Calculated properties

DFT (r2SCAN) gives Nb3NiSi2 [Cmcm] a formation energy per atom of -0.61 eV per atom. DFT (r2SCAN) predicts that ZrTa2Zn [Pmma] has a formation energy per atom of -0.15 eV per atom. DFT (r2SCAN) predicts that Ba2CuN2 [I4/mmm] has a formation energy per atom of -0.47 eV per atom. DFT (r2SCAN) predicts that YThFe4B4 [P4/mmm] (spin polarization neglected) has a formation energy per atom of -0.25 eV per atom. DFT (r2SCAN) gives Mn3PtSb2 [P-4m2] a formation energy per atom of -0.38 eV per atom. r2SCAN+U predicts that NiCr2ZrO6 [Pca21] has a formation energy per atom of -2.53 eV per atom. DFT (r2SCAN) gives Cu2Cr3S5 [P6/mmm] a formation energy per atom of -0.47 eV per atom. DFT (r2SCAN) gives Ru7C [P2_1] a formation energy per atom of 0.20 eV per atom.